First-principles data

Task: estimate the r2SCAN+SOC result for W3Zn2CdMg6 intermetallic (Fmmm) (remark: doubtful: it includes the strain energy of another functional's geometry).
Answer: ΔEf 0.58 eV per atom

Experimentally, unstrained LaZn (B2, Pm-3m) has a band gap of 0 eV (a metal, no gap).
Q: What does r²SCAN give for LaZn (Pm-3m) (on the lattice of LuZn)?
A: The calculated band gap is 0.00 eV.

Task: estimate the r2SCAN+D3(BJ) result for zirconium tin selenide (ZrSn2Se6) (C2/m).
Answer: lowest ω_opt(Γ) (< 0 if imaginary) 24.68 1/cm

Q: What does GGA-PBEsol give for NbCu intermetallic (Cmcm)?
A: The atomic volume is 14.5 Å3/atom.

Task: estimate the optB88-vdW result for CuSnBi intermetallic (P63mc) (remark: without LO-TO splitting).
Answer: maximum zone-center phonon frequency (no LO-TO splitting) 156 1/cm

Q: What does r²SCAN give for scandium aluminum nitride (Sc2AlN3) (Cmcm)?
A: The average electron effective mass is 0.33 mₑ.

Q: What does evGW0@r2SCAN give for AlSeH (P1) (on the lattice of GaSeH)?
A: The calculated direct band gap is 4.141 eV.

Q: What does r2SCAN+rVV10 give for TiHf3Se5Te3 (P3m1) (at 2 GPa)?
A: The volume change is -5.340 %.

Task: estimate the GGA-PBEsol result for AuAsTe4 (C2/m) (at 3 GPa).
Answer: lowest ω_opt(Γ) (< 0 if imaginary) 49.64 1/cm

Q: What does GGA-PBEsol give for Ga4Al3N7 (R3m)?
A: The static refractive index n(0) averaged over directions is 2.311 and the signed birefringence (nε − nω) is -0.010.

Q: What does HSE give for CsKTe (F-43m)?
A: The calculated band gap is 2.63 eV.

Task: estimate the HSE result for SbRuO3 (R3c) (on the lattice of SbCrO3).
Answer: near-Fermi-level density of states (DOS, window half-width ≈ 0.4 eV) 0.316 states/eV per atom and highest Gamma-point phonon wavenumber of the calculated cell 549.3 1/cm

Q: What does LDA give for Ga2InBP4 (R3m) (+0.5% biaxial strain in the (0001) plane)?
A: The energy difference ΔE with respect to the unstrained lattice is 0.557 meV per atom and the ⟨σ∥⟩ (tension positive) is 0.933 GPa.

Q: What does HISS give for strontium indium aluminum germanide (SrInAlGe2) (P3m1)?
A: The calculated band gap is 0.00 eV.

Task: estimate the LDA result for lanthanum palladium aluminum silicide (La3PdAl3Si2) (P-62m).
Answer: atomic volume 21.0 Å3/atom

Q: What does BEEF-vdW give for K2PbHfTe4 (P2/m)?
A: The atomic volume is 36.7 Å3/atom.